Calculated properties

Task: estimate the v2-sregTM result for AlGaZn2La [Imm2] (under biaxial strain of +0.5% in the (001) plane).
Answer: computed energy gap 0.0 eV

Q: What does PBEsol give for AuCaAs [P-62m]?
A: The computed energy gap is 0.0 eV.

Q: What does HSE06 give for PdAu6In2 [C2/m]?
A: The computed energy gap is 0.0 eV.

Task: estimate the HSE06+D3(BJ) result for C9H5N [P-1] (at 2 GPa).
Answer: computed energy gap 3.8 eV

Task: estimate the HSE06 result for ZnBa3O4 [Amm2].
Answer: computed energy gap 2.8 eV

Q: What does rev-vdW-DF2 give for Pt2TiS5Se [P3m1]?
A: The computed energy gap is 0.0 eV.

Task: estimate the r2SCAN result for ordered LiHf0.5Zr1.5N3 [Cm] (at 6 GPa).
Answer: computed energy gap 2.1 eV

Task: estimate the GW (G0W0@PBEsol) result for ordered GeSe0.5Te0.5 [Pmn21].
Answer: computed energy gap 0.7 eV

Q: What does r2SCAN give for MnTe [I4/m]?
A: The computed energy gap is 0.0 eV.
As measured, MnTe (NiAs type, P63/mmc) has a band gap of 1.3 eV.

Q: What does vdW-DF2 give for Al4Pt2W [R-3m]?
A: The computed energy gap is 0.0 eV.

Q: What does HSE06 give for TaCs3Se4 [I-42m]?
A: The computed energy gap is 3.1 eV.

Q: What does PBEsol+D3(BJ) give for CuClI [P-1] (ε = +1.5% along [100], all other strain components zero)?
A: The computed energy gap is 0.0 eV.

Q: What does HSE06 give for C6H11I3N2O [P21/c] (at 2 GPa)?
A: The computed energy gap is 3.0 eV.

Q: What does HSE06 give for CrCu3 [I4/mmm] (on the lattice of CrAu3)?
A: The computed energy gap is 0.0 eV.

Task: estimate the HSE06 result for ScLiK2Br6 [I4/m].
Answer: computed energy gap 4.5 eV

Q: What does HSE03 give for Sr4Ba2N3H3 [C2/m] (under biaxial strain of +0.5% in the (010) plane)?
A: The computed energy gap is 2.4 eV.

Task: estimate the HSE06 result for ordered Zr1.5Ti1.5Sn [P-6m2].
Answer: computed energy gap 0.0 eV

Task: estimate the LDA result for Ti6C5S [C2/m].
Answer: computed energy gap 0.0 eV

Task: estimate the sX-LDA result for CdSiAs2 [Fdd2].
Answer: computed energy gap 1.1 eV
When CdSiAs2 (I-42d) is measured, the band gap is 1.6 eV.

Q: What does HSE06 give for Pb3In2O6 [I4/mmm]?
A: The computed energy gap is 2.2 eV.

Q: What does HSE06 give for Bi2TeO6 [Cmce]?
A: The computed energy gap is 2.8 eV.

Q: What does LDA give for PdPtCo2 [Pmmm] (with the lattice vectors of Co2PtCu)?
A: The computed energy gap is 0.0 eV.

Task: estimate the B1WC result for C6H8Al2O4 [P-1] (+2% uniaxial strain along [001], other dimensions held).
Answer: computed energy gap 3.9 eV

Q: What does r2SCAN+D3(BJ) give for C10H12N2O8S2 [P-1]?
A: The computed energy gap is 3.8 eV.